DFT results

Crystal & Symmetry & System & Method & Theoretical band gap E$_{g}$ [eV] \\
\hline
ZrTe$_{2}$ & P2$_{1}$/m, monoclinic & - & r2SCAN & 0.28 \\
Pb$_{2}$Sn$_{2}$SeTe$_{3}$ & R3m, rhombohedral & +1% biaxial strain parallel to (0001), zero out-of-plane strain & PBEsol0 & 1.10 \\
ordered Cd$_{0.5}$Zn$_{0.5}$Te & P3m1, trigonal & - & HLE17 & 1.41 \\
MgLaAuGe$_{2}$ & I-4m2, tetragonal & - & HSE03 & 0.00 \\
Co$_{4}$HfGa$_{3}$ & Im-3m, cubic & - & PBEsol+SOC & 0.00 \\
NiHgF6 & R-3 & - & GW (G₀W₀@r²SCAN) & 3.45 \\
CaMnSiCO$_{6}$ & R3, rhombohedral & - & HSE06 & 4.28 \\
AlBAs$_{2}$ & P-4m2, tetragonal & uniaxially strained by -0.8% along [001] & LDA & 0.51 \\
TiZrTaSe$_{6}$ & P3m1, trigonal & +0.75% biaxial strain parallel to (0001) & HSE12 & 0.00 \\
ordered Si$_{2.5}$Ge$_{1.5}$C & R3m, rhombohedral & P = 8 GPa & HSE06 & 0.00 \\
ZnGa$_{3}$Si$_{4}$ & Imm2, orthorhombic & in the unit cell of ZnGa$_{3}$Al$_{4}$ & HSE06 & 0.00 \\
PtCu$_{6}$Zn & P4/mmm, tetragonal & - & vdW-DF3-opt1 & 0.00 \\